Computed values

Task: estimate the r2SCAN result for F on O's site next to interstitial H in theta-Al2O3 [C2/m] (charge 0, at a 3-fold site of O, C1 symmetry, local vibrational mode: the 2nd highest of 3).
Answer: harmonic frequency 1698 cm-1 and harmonic wavenumber with deuterium substituted for the hydrogen atom of the defect 1221 cm-1